Simulation summary

Formula  Space group  System  Functional  Remark  Result  experimental value
Tb6OsPt  P21/m, no. 11  -  r2SCAN meta-GGA  4f moments left out  total magnetic moment per atom 0.0 μB per atom  -
Sr3(AsO4)2  R-3m, no. 166  -  HSE06 hybrid DFT  -  calculated min. direct gap 6.21 eV  -
ZrFePo  F-43m, no. 216  -  HSE06 hybrid DFT  -  calculated min. direct gap 1.52 eV  -
Rb2SeCl6  Fm-3m, no. 225  -  r2SCAN+rVV10  -  D_calc 3.15 g/cc; signed distance to the hull of all other phases (positive above) -103 meV per atom; atomization energy per atom 2.77 eV/atom  density = 3.07 g/cm³ (cubic I1_1)
YMnB  P4/nmm, no. 129  -  r2SCAN+rVV10  -  D_calc 5.17 g/cc; signed distance to the hull of all other phases (positive above) 51 meV per atom; atomization energy per atom 5.03 eV/atom; density of states at the Fermi level 0.54 per eV per atom  -
H2PO2Cl  P1, no. 1  -  r2SCAN+D4  -  total magnetic moment per atom 0.0 μB per atom  -
TlAgOF2  Cmcm  -  r2SCAN meta-GGA  -  D_calc 8.52 g/cc; atomization energy per atom 3.17 eV/atom  -
KAgF6  R-3, no. 148  -  HSE06 hybrid DFT  -  calculated min. direct gap 3.59 eV  -
Na2Bi2Al3F17  P-1  no spin  r2SCAN+rVV10  -  volume 12 Å3/atom  -
NaLiTe  P-62m, no. 189  -  HSEsol  -  E_form -1.1 eV/atom  -
CsScS2  C2/c, no. 15  -  HSE06 hybrid DFT  -  E_form -1.8 eV/atom  -
LiBa2InS4  Ama2  -  r2SCAN+rVV10  -  E_form -1.7 eV/atom  -
MgSnAsP  Pna21, no. 33  -  r2SCAN meta-GGA  -  D_calc 3.92 g/cc; signed distance to the hull of all other phases (positive above) 2 meV per atom; atomization energy per atom 3.22 eV/atom  -
CrGe  Pnma, no. 62  -  r2SCAN meta-GGA  -  incompressibility 75 GPa  -
S2O3Cl4  P1  -  rev-vdW-DF2  -  D_calc 2.13 g/cc  -
Hg2MnBr6  P-31m, no. 162  -  r2SCAN+rVV10  -  E_form -0.7 eV/atom  -
Li2Co2VO4(AsO4)  Amm2, no. 38  -  r2SCAN+U  -  E_form -1.9 eV/atom  -
K3NbO2(O2)2  Imm2, no. 44  -  r2SCAN+rVV10  -  volume 19 Å3/atom  -
FeBe4Zn  F-43m, no. 216  -  r2SCAN meta-GGA  -  D_calc 4.71 g/cc; atomization energy per atom 3.60 eV/atom; density of states at the Fermi level 0.421 per eV per atom  -
RhTe3  Pnnm, no. 58  -  DFT (PBEsol)  -  total magnetic moment per atom 0.0 μB per atom  -
SrCeN2  R3m, no. 160  -  HSE06 hybrid DFT  -  calculated bandgap 0.0 eV  -
ScCrFeSi2  P4/nmm, no. 129  double counting: fixed, kelvin: 600  PBEsol+DMFT at 600 K with a fixed double counting  -  magnetic-ion share of the DMFT DOS at the gap edge where that share is smaller (0 if gapless or if a wide band sets the gap) 0.0 %  -
RbSiF5  Pna21  -  r2SCAN meta-GGA  -  D_calc 3.46 g/cc; signed distance to the hull of all other phases (positive above) 8 meV per atom; atomization energy per atom 4.80 eV/atom  -
NaBiGe2O6  R3, no. 146  compare: mixture  RPBE  -  GGA-RPBE atomic volume 11.49 Å3/atom; ΔEf (RPBE) -1.263 eV/atom  -
LiMn2FeF8  P-1, no. 2  -  the learned potential PET-OMATPES, at its own relaxed structure and not DFT's  -  MLIP-optimized volume 10.91 Å3/atom; energy of formation from structural optimisation using only a machine-learning force field -2.854 eV/atom; ΔE_hull from MLFF-only structural relaxation 24 meV per atom  -
S3O5F6  P1, no. 1  -  r2SCAN+D4  -  D_calc 2.44 g/cc  -
AgBi2VO6  P21  -  r2SCAN meta-GGA  -  volume 15 Å3/atom  -
orthorhombic YMnO3  -  -  r2SCAN+U  -  D_calc 5.60 g/cc; signed distance to the hull of all other phases (positive above) 7 meV per atom  YMnO3 (hexagonal, P63cm): density = 5.14 g/cm³ (single crystal)
Cs2PbSn  C2/c  -  r2SCAN meta-GGA  -  volume 50 Å3/atom  -
NaO2  Pnnm, no. 58  -  r2SCAN+rVV10  -  total magnetic moment per atom 0.0 μB per atom  -
CoS2O7  C2, no. 5  -  PBEsol+U+V  -  d character of the VBM (PBEsol+U+V) 3 %; mean Hubbard parameter U from linear-response calculations 8.70 eV; mean linear-response V (metal–ligand) 1.39 eV  -
MgZr2N2Cl4  P-3m1, no. 164  -  r2SCAN+rVV10  -  D_calc 3.68 g/cc; signed distance to the hull of all other phases (positive above) 1 meV per atom; atomization energy per atom 5.38 eV/atom  -